At the GGA-PBEsol level, the 8-formula-unit SrHfO3 perovskite supercell with 1 Na substituted for Sr and 1 F for O (lowest-energy configuration found, zero stress, space group Pm, pseudocubic axes a ≤ b ≤ c, single-domain response at 0 K and constant strain) (remark: not checked against measurements) shows a permittivity between fields of ±1 MV/cm (along a) of 29.5, a polarization induced by 1 MV/cm (along a, in the stiffer sense) of 2.52 μC/cm², an energy density stored at 1 MV/cm (along a, in the stiffer sense) of 1.26 J/cm³, a polarization induced by 1 MV/cm (along a, in the softer sense) of 2.53 μC/cm² and an energy density stored at 1 MV/cm (along a, in the softer sense) of 1.27 J/cm³.
At the GGA-PBEsol level, TiO2 in the rutile structure with In on 2 of the Ti sites and 1 O site left vacant in 24 formula units (energetically most favorable arrangement found, no external stress, P1 space group, axes of the rutile parent cell with a ≤ b, single-domain fixed-cell response at 0 K) (remark: the same calculation in r2SCAN+rVV10 missed its lab check; the rutile cell can't hold a distortion that may lower it; the cell is polar, so this may be a frozen ferroelectric's response; undoped rutile TiO2 comes out much too soft) shows a permittivity between fields of ±1 MV/cm (along c) of 251, a polarization induced by 1 MV/cm (along c, in the stiffer sense) of 19.92 μC/cm², an energy density stored at 1 MV/cm (along c, in the stiffer sense) of 8.13 J/cm³, a polarization induced by 1 MV/cm (along c, in the softer sense) of 24.41 μC/cm² and an energy density stored at 1 MV/cm (along c, in the softer sense) of 9.31 J/cm³.
At the GGA-PBEsol level, perovskite CaTiO3:Cd (1 Cd_Ca per 8 f.u.) (stress-free, space group Pm, pseudocubic axes a ≤ b ≤ c, single domain at 0 K and fixed strain) (remark: the same calculation in r2SCAN+rVV10 missed its lab check; the perovskite cell's tilts and polarity may come from its cation order; the cell is polar, so this may be a frozen ferroelectric's response; r2SCAN+rVV10 overestimates undoped CaTiO3's permittivity) shows a permittivity between fields of ±1 MV/cm (along a) of 165, a polarization induced by 1 MV/cm (along a) of 14.51 μC/cm² and an energy density stored at 1 MV/cm (along a) of 6.01 J/cm³.
At the r2SCAN+rVV10 with PBEsol's Born charges and ε∞ level, rutile TiO2 with 3 Sb for Ti and 1 Li for Ti in 16 formula units (lowest arrangement found, stress-free, space group C2, the ideal rutile cell's axes a ≤ b, single domain at 0 K and fixed strain) (remark: this method missed its lab check; the rutile cell can't hold a distortion that may lower it; undoped rutile TiO2 comes out much too soft) shows a permittivity between fields of ±1 MV/cm (along b) of 93.9, a polarization induced by 1 MV/cm (along b) of 8.23 μC/cm² and an energy density stored at 1 MV/cm (along b) of 3.64 J/cm³.
At the DFT-LDA level, a (110)-stacked superlattice of perovskite-structured BaTiO3 and BaSnO3 (2 and 2 cation planes in turn, stress-free, space group Pma2, pseudocubic axes a ≤ b, single domain at 0 K and fixed strain) (remark: the same calculation in r2SCAN+rVV10 missed its lab check; the cell is polar, so this may be a frozen ferroelectric's response) shows a permittivity between fields of ±1 MV/cm (normal to the layers) of 32.7, a polarization induced by 1 MV/cm (normal to the layers) of 2.81 μC/cm² and an energy density stored at 1 MV/cm (normal to the layers) of 1.40 J/cm³.
At the r2SCAN+rVV10 with PBEsol's Born charges and ε∞ level, the 8-formula-unit SrTiO3 perovskite supercell with 1 Na substituted for Sr and 1 Nb for Ti (one special quasirandom structure, relaxed to σ = 0, space group Cm, pseudocubic a ≤ b ≤ c, single-domain, T = 0 K, constant strain) (remark: this method missed its lab check; seems to include a switch that may be irreversible; the cell is polar, so this may be a frozen ferroelectric's response; omits the quantum motion that keeps real SrTiO3 non-polar) shows a permittivity between fields of ±1 MV/cm (along c) of 228, a polarization induced by 1 MV/cm (along c, in the stiffer sense) of 8.83 μC/cm² and an energy density stored at 1 MV/cm (along c, in the stiffer sense) of 3.80 J/cm³.
At the r2SCAN+rVV10 with PBEsol's Born charges and ε∞ level, the 8-formula-unit CaTiO3 perovskite supercell with 1 Na substituted for Ca and 1 Nb for Ti (one special quasirandom structure, stress-free geometry, space group P1, pseudocubic a ≤ b ≤ c, mechanically clamped single domain at 0 K) (remark: this method missed its lab check; the perovskite cell's tilts and polarity may come from its cation order; seems to include a switch that may be irreversible; the cell is polar, so this may be a frozen ferroelectric's response; r2SCAN+rVV10 overestimates undoped CaTiO3's permittivity) shows a permittivity between fields of ±1 MV/cm (along b) of 162, a polarization induced by 1 MV/cm (along b, in the stiffer sense) of 12.15 μC/cm² and an energy density stored at 1 MV/cm (along b, in the stiffer sense) of 4.79 J/cm³.
According to DFT-LDA, the 8-formula-unit SrTiO3 perovskite supercell with 6 Nd substituted for Sr and 6 Al for Ti (one quasi-random cell, stress-free, space group Amm2, pseudocubic axes a ≤ b ≤ c, single domain at 0 K and fixed strain) (remark: not checked against measurements; omits the quantum motion that keeps real SrTiO3 non-polar) has a permittivity between fields of ±1 MV/cm (along a) of 29.8, a polarization induced by 1 MV/cm (along a) of 2.55 μC/cm² and an energy density stored at 1 MV/cm (along a) of 1.27 J/cm³.
According to GGA-PBEsol, perovskite SrZrO3:Hf (6 Hf_Zr per 8 f.u.) (one quasi-random atomic arrangement, lattice vectors frozen at their stress-free values, symmetry P21/m, pseudo-cubic axes a, b, c from shortest to longest, one domain at 0 K) (remark: not checked against measurements) has a permittivity between fields of ±1 MV/cm (along a) of 33.5, a polarization induced by 1 MV/cm (along a) of 2.87 μC/cm² and an energy density stored at 1 MV/cm (along a) of 1.44 J/cm³.
According to GGA-PBEsol, the 8-formula-unit BaTiO3 perovskite supercell with 1 Nb substituted for Ti and 1 N for O (Cm symmetry, lowest in energy of the configurations tested, zero-stress cell, axes a_pc ≤ b_pc ≤ c_pc, single domain at constant strain and 0 K) (remark: the same calculation in r2SCAN+rVV10 missed its lab check; seems to include a switch that may be irreversible; the cell is polar, so this may be a frozen ferroelectric's response) has a permittivity between fields of ±1 MV/cm (along b) of 237, a polarization induced by 1 MV/cm (along b, in the stiffer sense) of 4.91 μC/cm², an energy density stored at 1 MV/cm (along b, in the stiffer sense) of 2.30 J/cm³, a polarization induced by 1 MV/cm (along b, in the softer sense) of 36.81 μC/cm² and an energy density stored at 1 MV/cm (along b, in the softer sense) of 4.77 J/cm³.
At the r2SCAN+rVV10 with PBEsol's Born charges and ε∞ level, a (111)-stacked superlattice of perovskite-structured CaTiO3 and CaHfO3 (2 and 2 cation planes in turn, stress-free, space group Pc, pseudocubic axes a ≤ b ≤ c, single domain at 0 K and fixed strain) (remark: this method missed its lab check; r2SCAN+rVV10 overestimates undoped CaTiO3's permittivity) shows a permittivity between fields of ±1 MV/cm (normal to the layers) of 52.2, a polarization induced by 1 MV/cm (normal to the layers, in the stiffer sense) of 4.50 μC/cm², an energy density stored at 1 MV/cm (normal to the layers, in the stiffer sense) of 2.23 J/cm³, a polarization induced by 1 MV/cm (normal to the layers, in the softer sense) of 4.57 μC/cm² and an energy density stored at 1 MV/cm (normal to the layers, in the softer sense) of 2.28 J/cm³.
At the r2SCAN+rVV10 with PBEsol's Born charges and ε∞ level, the 8-formula-unit CaTiO3 perovskite supercell with 1 Na substituted for Ca and 1 F for O (lowest-energy configuration found, zero stress, space group Pm, pseudocubic axes a ≤ b ≤ c, single-domain response at 0 K and constant strain) (remark: this method missed its lab check; the perovskite cell's tilts and polarity may come from its cation order; the cell is polar, so this may be a frozen ferroelectric's response; r2SCAN+rVV10 overestimates undoped CaTiO3's permittivity) shows a permittivity between fields of ±1 MV/cm (along b) of 129, a polarization induced by 1 MV/cm (along b) of 11.31 μC/cm² and an energy density stored at 1 MV/cm (along b) of 4.58 J/cm³.
At the GGA-PBEsol level, perovskite SrTiO3:Ba (4 Ba_Sr per 8 f.u.) (one quasi-random cell, (111) film clamped to the lattice of SrRuO3, space group Cc, pseudocubic axes a ≤ b ≤ c, single domain at 0 K and fixed strain) (remark: the same calculation in r2SCAN+rVV10 missed its lab check; for one orientation of the dopants; seems to include a switch that may be irreversible; the cell is polar, so this may be a frozen ferroelectric's response; omits the quantum motion that keeps real SrTiO3 non-polar) shows a permittivity between fields of ±1 MV/cm (normal to the film) of 368, a polarization induced by 1 MV/cm (normal to the film, in the stiffer sense) of 6.24 μC/cm² and an energy density stored at 1 MV/cm (normal to the film, in the stiffer sense) of 2.91 J/cm³.
According to DFT-LDA, perovskite BaZrO3 with 1 Bi for Ba and 1 Li for Ba in 8 formula units (lowest arrangement found, stress-free, space group P4mm, pseudocubic axes a ≤ b ≤ c, single domain at 0 K and fixed strain) (remark: not checked against measurements; the cell is polar, so this may be a frozen ferroelectric's response) has a permittivity between fields of ±1 MV/cm (along b) of 38.1, a polarization induced by 1 MV/cm (along b) of 3.28 μC/cm² and an energy density stored at 1 MV/cm (along b) of 1.66 J/cm³.
According to GGA-PBEsol, perovskite SrHfO3 with 1 C for Hf in 8 formula units (stress-free, space group P1, pseudocubic axes a ≤ b ≤ c, single domain at 0 K and fixed strain) (remark: not checked against measurements) has a permittivity between fields of ±1 MV/cm (along c) of 26.4, a polarization induced by 1 MV/cm (along c, in the stiffer sense) of 2.20 μC/cm², an energy density stored at 1 MV/cm (along c, in the stiffer sense) of 1.09 J/cm³, a polarization induced by 1 MV/cm (along c, in the softer sense) of 2.29 μC/cm² and an energy density stored at 1 MV/cm (along c, in the softer sense) of 1.15 J/cm³.
At the DFT-LDA level, SrO in the rock-salt structure with Be occupying 2 of the 16 Sr sites in the cell (one quasi-random atomic arrangement, lattice vectors frozen at their stress-free values, symmetry P-1, pseudo-cubic axes a, b, c from shortest to longest, one domain at 0 K) (remark: not checked against measurements) shows a permittivity between fields of ±1 MV/cm (along c) of 15.3, a polarization induced by 1 MV/cm (along c) of 1.27 μC/cm² and an energy density stored at 1 MV/cm (along c) of 0.64 J/cm³.